crystal, space group, case, method, result
hexagonal TaAu2, "P63/mmc, hexagonal", with the lattice vectors of TaRh2, HISS+SOC, calculated energy gap 0.00 eV
monoclinic Zn2TeSe, "Cm, monoclinic", -, HSE, direction-averaged hole mass mh (harmonic mean) 0.386 mₑ; isotropic shear modulus μ (Hill approximation) 9.94 GPa; VRH-averaged elastic modulus E 27.35 GPa; maximum phonon frequency at Γ (simulation cell) 231.2 cm-1; ZnSe–ZnTe mixing energy (I4/m endmembers as reference) 20.82 meV per atom; νH 0.375